DFT results

Task: estimate the r2SCAN meta-GGA result for Mg2PtGa3 (P63/mmc).
Answer: Fermi-level density of states 0.21 per eV per atom